First-principles data

rutile HfO2
functional: r²SCAN
remark: doubtful: it includes the strain energy of another functional's geometry
E − E_anatase: 7.35 meV atom⁻¹

fluorite TiO2 (space group Fm-3m, cubic)
functional: WC
remark: doubtful: it includes the strain energy of another functional's geometry
E − E_anatase: 228.6 meV atom⁻¹

α-quartz SiO2
functional: GGA-PBEsol
E − E_anatase: -125.1 meV atom⁻¹